Simulation summary

* V2Ni10AsP in I4/mmm: LDA D(E) averaged from about 0.4 eV below to about 0.4 eV above E_F 1.036 states/eV per atom, DOS spin polarization near E_F 13.94 %, maximum local spin moment 0.445 Bohr magnetons, E_mix (ref. VNi5As and VNi5P, both P4/mmm) 11.76 meV/atom
* Sr2CN2ClBr in Cm, Ga substituting for C, 25% Ga: vdW-DF-C09 total magnetic moment per cell 1 Bohr magnetons, maximum local spin moment 0.559 Bohr magnetons
* Mg2Ga10B3N3P12 in Cm, two widely spaced dopants: LDA (remark: doubtful) total magnetic moment per cell 0.438 Bohr magnetons, maximum local spin moment 0.062 Bohr magnetons
* PdAu4Ag3(100) surface in I4/mmm, t_film = 6.1 Å: vdW-DF-cx D(E) averaged from about 0.2 eV below to about 0.2 eV above E_F 0.304 states/eV per atom
* Pb6S5Te(110) surface in P2/m, t_film = 3.7 Å: HSEsol+SOC CBM depth below vacuum 3.94 eV
* scandium oxychloride (ScOCl) in Pmmn, 2D sheet, layer count 1: r2SCAN+rVV10 CBM depth below vacuum 3.88 eV
* double perovskite Ca2FeReO6: PBEsol (remark: doubtful) D(E) averaged from about 0.4 eV below to about 0.4 eV above E_F 0.363 states/eV per atom, DOS spin polarization near E_F -81.54 %
* Ti5MnIr6(001) surface in P2/m, t_film = 19.8 Å: HSE06 (remark: not the ground state) E_vac − E_F 4.57 eV
* Ni3In in P63/mmc, tin substitutional on nickel, 1 in every 18 substituted: HISS D(E) averaged from about 0.4 eV below to about 0.4 eV above E_F 0.277 states/eV per atom, DOS spin polarization near E_F -11.06 %, maximum local spin moment 0.959 Bohr magnetons
* SrYAgSSe2 in Cmcm: PBEsol V/N 23.5 Å³/atom
* Sc5Ga3 in C2/m, Ge substituting for Ga (site 2 of 2), 1 in 12: PBEsol D(E) averaged from about 0.4 eV below to about 0.4 eV above E_F 0.955 states/eV per atom
* MnIrCoAl in F-43m: LDA D(E) averaged from about 0.4 eV below to about 0.4 eV above E_F 0.653 states/eV per atom, DOS spin polarization near E_F 75.80 %, maximum local spin moment 2.804 Bohr magnetons
* Pd6Ge2Sb in P-62m: PBEsol compression modulus 166 GPa
* 1T-hafnium disulfide in P-3m1, 2D sheet, layer count 2: PBE0@PBE theoretical minimum direct band gap 3.753 eV
* SrAuP in Pmmm: MACE-MPA-0 (machine-learned potential) compression modulus 59 GPa
* YScNb2Ge2 in P4mm, neutral Sc-on-Y antisite, 24-atom cell, from the pure elements: r2SCAN defect formation energy 0.09 eV
* Tl3FeCl5 in Fmmm, neutral thallium vacancy (9-fold site), 36-atom supercell: MS1 total magnetic moment per cell 17 Bohr magnetons, maximum local spin moment 3.635 Bohr magnetons
* CuAl6 in I4/mmm, silver substitutional on copper, 1 in every 5 substituted: LDA (remark: doubtful: it includes the strain energy of another functional's geometry) energy of substitution 0.42 eV
* K2NiF4-type distrontium ruthenate, hydrogen substitutional on oxygen (next to 1 Ru), 1 in every 20 substituted: HSE06 (remark: doubtful: it includes the strain energy of another functional's geometry) energy of substitution 2.51 eV
* AgNi2GaF8 in Cmmm, neutral fluorine vacancy (2-fold site), supercell size: 24 atoms, reference: pure elements: r2SCAN+rVV10 (remark: doubtful: it includes the strain energy of another functional's geometry) defect formation energy 4.48 eV
* VSn2Se6 in C2/m, 2D sheet, layer count 2: rev-vdW-DF2 D(E) averaged from about 0.2 eV below to about 0.2 eV above E_F 0.387 states/eV per atom, DOS spin polarization near E_F 41.89 %, maximum local spin moment 0.657 Bohr magnetons
* Mg2WMoO6 in R3: r2SCAN D(E) averaged from about 0.4 eV below to about 0.4 eV above E_F 0.265 states/eV per atom, DOS spin polarization near E_F -94.22 %, maximum local spin moment 1.719 Bohr magnetons
* YNi2Zn4, (100) film, about 10 Å thick (on the ordered crystal's own axes), with Ag for the outermost Zn: HSE06 E_vac − E_F 4.00 eV
* Sr2CuO2ClI in I4mm: r2SCAN lattice parameter along the a axis 3.984 Å, c-axis lattice parameter 18.34 Å